Calculated properties

1. stannite GaZn2CuS4, neutral missing Cu atom (v(Cu)): r²SCAN change in total supercell magnetisation on introducing a vacancy 0.00 μB
2. Sr4LaO10B3 [No. 8], (0 0 1)-oriented surface: r²SCAN specific surface energy 0.9 J m-2
3. AgIn3P2Te2 [P-4m2], interstitial O: r2SCAN+rVV10 E_b of one added O atom 1.71 eV, volume change on inserting one O atom 12.6 Å^3, difference in total cell magnetic moment (with minus without one interstitial O atom) 0.00 μB
4. InK3As2 [No. 72], (0 1 0)-oriented surface: r2SCAN+rVV10 specific surface energy 0.3 J m-2
5. Al4PdSi [No. 166], (11-20)-oriented surface: r²SCAN vacuum work function 4.5 eV
6. CoScGe [No. 189]: r²SCAN computed bandgap energy 0.0 eV
7. CaSiO3 (calcium metasilicate) [No. 14]: QSGW computed bandgap energy 9.5 eV
8. La2FeGaO6 [P21/c]: r2SCAN+U computed direct gap E_g^dir 2.73 eV, computed electronic band gap E_g with SOC included 2.72 eV
9. PdLi3 [No. 225]: r²SCAN density ρ 3.65 g/cm³, E_compound − E_competing phases 6 meV/atom, cohesive energy per atom 2.47 eV atom⁻¹, electronic density of states at the Fermi level N(E_F) 0.25 per eV per atom
10. MoCa6O8 [No. 225]: r²SCAN (remark: the magnetic order is undecided) largest atom-resolved magnetic moment 1.06 μB, μ_0M 0.00 T
11. SnGaCuSe4 [No. 82]: an optimally tuned hybrid (PBE-based, with a spin-orbit correction) computed lowest direct band gap minus fundamental band gap from the optimally tuned hybrid 0.00 eV
12. RuGa15Cu16Se24S8 [No. 1]: r²SCAN ΔH_f -0.6 eV atom⁻¹
13. α-Zn2BaAs2: an optimally tuned hybrid (PBE-based, with a spin-orbit correction) computed lowest direct band gap minus fundamental band gap from the optimally tuned hybrid 0.00 eV
14. triclinic zinc molybdate, interstitial Au atom (Au(i)): the study of a defect (r2SCAN, against HSE06's band edges) defect formation energy E_f (E_F at midgap, most favorable chemical potentials) 1.38 eV, Au_i formation energy (E_F at midgap, elemental Au reference) 1.38 eV
15. TaScCa2O6 [No. 14]: r2SCAN+U+rVV10 magnetic moment 0.0 Bohr magnetons per atom
16. Bi4Ti4Hf [No. 87]: r²SCAN average volume per atom 24 Å^3/atom
17. PbSbO2Cl [No. 63], (1 3 0)-oriented surface: r2SCAN+rVV10 (remark: about 0.9 eV more on a face of like energy) electron affinity (semilocal DFT) 3.37 eV, ionisation potential from a semi-local functional 5.66 eV
18. HfU3N4 [No. 13]: r²SCAN density ρ 14.25 g/cm³, E_compound − E_competing phases 32 meV/atom, cohesive energy per atom 6.86 eV atom⁻¹, electronic density of states at the Fermi level N(E_F) 0.82 per eV per atom
19. MgNi27Si26 [Pm-3m], (110) surface, no spin: r²SCAN vacuum work function 4.8 eV
20. Ir4Fe [No. 87], neutral missing Fe atom (v(Fe)), Fe-rich growth conditions: r²SCAN formation enthalpy 2.0 eV
21. Ca8Ge7AsO24 [P-1]: r2SCANh computed bandgap energy 0.0 eV
22. Ta4Ba3Ra2O15 [No. 164]: r²SCAN magnetic moment 0.0 Bohr magnetons per atom
23. GaHfRh2 [No. 139], (1 1 2)-oriented surface: r²SCAN vacuum work function 4.4 eV
24. ScHfSb [I4/mmm], (001) surface: the study of adsorption in HSE06 (starting from r2SCAN's structures) E_ads(H) from HSE06 -0.114 eV